Q: What does GGA-PBEsol give for the (100) face of Ni₂MnGa in No. 139 (film thickness 7.5 Å)?
A: The net moment is 1.06 μB per atom.

Q: What does GGA-PBEsol give for Cs2TiPCl in P-6m2?
A: The net moment is 0.38 μB per atom.

Task: estimate the GGA-PBE result for TiNbO₄ in No. 119.
Answer: net moment 0.10 μB per atom

Task: estimate the PBE+U result for Ti₂HfVO₈ in No. 6.
Answer: net moment 0.08 μB per atom

Q: What does r2SCAN meta-GGA give for V₂TaNbO₈ in No. 25?
A: The net moment is 0.33 μB per atom.

Task: estimate the DFT-LDA result for a thin (001)-oriented layer of RhCo (t_film ≈ 8 Å, surface ∥ parent {10-11}_hex, Ni replacing the outermost Co).
Answer: net moment 0.85 μB per atom

Q: What does GGA-PBE give for monoclinic Cr₃Se₄ in No. 12?
A: The net moment is 1.43 μB per atom.

Task: estimate the GGA-PBE result for B20 MnSi.
Answer: net moment 0.49 μB per atom
In the lab, it shows a saturation moment per atom of 0.2 μB (below Curie temperature).

Task: estimate the GGA-PBE result for MnBi in P63/mmc.
Answer: net moment 1.73 μB per atom
In experiments on MnBi (P63/mmc), the saturation moment per atom is 1.98 μB (NiAs type, annealed above 200 C).

Q: What does AM05 give for CoNiH₂ in No. 123?
A: The net moment is 0.32 μB per atom.

Task: estimate the GGA-PBEsol result for a (001) film of RhCo2 (about 12 Å thick ({110} on the underlying cubic axes)).
Answer: net moment 1.32 μB per atom

Task: estimate the RPBE result for the (110) face of L10 NiFe in No. 123 (film thickness 3.5 Å).
Answer: net moment 1.78 μB per atom

Task: estimate the GGA-PBE result for the (101̄0) face of CoAg in No. 166 (film thickness 6.3 Å).
Answer: net moment 0.89 μB per atom

Task: estimate the PBE+rVV10L result for Mo8MnCoPt2Ni4 in I4/mmm.
Answer: net moment 0.09 μB per atom

Task: estimate the BLYP result for Fe₅Co in No. 65.
Answer: net moment 2.28 μB per atom

Q: What does GGA-PBEsol give for NiCuO₄ in No. 74?
A: The net moment is 0.11 μB per atom.